Calculated properties

Formula	Symmetry	Functional	r2SCAN electron mean free path at 300 K [nm]
LiLuPd₂	P4/mmm, tetragonal	phonons alone in r2SCAN, at 300 K	23.0
CeRuPN	P4/nmm, tetragonal	phonons alone in r2SCAN, at 300 K	7.3
Sc2OsPt	Fm-3m	phonons alone in r2SCAN, at 300 K	60.4
LiYPd₂As₂	P-3m1, trigonal	phonons alone in r2SCAN, at 300 K	4.8